First-principles data

monoclinic (P21/c) HfO2 with La on 6.25% of the cation sites and Ta on 6.25% of the cation sites, clamped to the polar phase's (001) plane at 0% biaxial strain, in its own lowest orientation, one quasi-random Hf28La2Ta2O64 cell by DFT (PBEsol) (remark: not checked against measurements) → total energy relative to the ferroelectric orthorhombic (Pca2_1) film -34.6 meV per formula unit
β-Si3N4(0001) with 6.0 OH and 6.0 NH per nm², C atom (bonded to 3 H and Al; one of 2 alike) of intact adsorbed AlMe2(OiPr), coverage 0.67 per nm² by HSE06 ΔSCF on r2SCAN+rVV10 geometries (remark: its lab check passed, but had no case like this; the surface is metastable, as it has a lower form) → BE(C 1s) relative to E<sub>vac</sub> of the surface prior to adsorption (single-line experimental calibration) 288.47 eV
a-InGaO (In:Ga = 2:1), O atom (neighbours Ga at 1.91 Å (which has 4 O), Ga at 1.97 Å (5 O), In at 2.23 Å (5 O), In at 2.26 Å (5 O); 2.9 Å from the defect) at an O vacancy (charge +2; the missing O was bonded to 2 In and 1 Ga; nearest metals Ga at 1.8 Å, In at 2.5 Å, In at 2.6 Å, In at 2.9 Å and In at 3.4 Å), convolved with a 1 eV broadening function, energies calibrated on the observed peak of ZnO by r2SCAN with half a core hole (remark: not checked against measurements; a learned potential made the glass; includes a lasting rearrangement of the glass) → oxygen K-edge photoabsorption cross section at peak 1 of 4 1.42 Mb, cross section at the 2nd of 4 maxima in the O K-edge NEXAFS 0.78 Mb, peak absorption cross section σ<sub>peak</sub> at the oxygen K edge (3rd peak out of 4) 0.75 Mb, oxygen K-edge X-ray absorption cross section at peak 4 of 4 0.55 Mb
amorphous oxide with a metal composition of In:Ga:Zn = 4:1:1, O atom (bonded to 1 In and 2 Zn; 3.09 Å from the defect) at interstitial H (charge +1; as a hydroxyl; nearest metals In at 2.5 Å, In at 2.5 Å, In at 2.8 Å, In at 3.0 Å and In at 3.3 Å) by r2SCAN meta-GGA (remark: such values missed their lab check; a learned potential made the glass) → NQCC C_Q for ¹⁷O 5.36 MHz, EFG asymmetry parameter η 0.18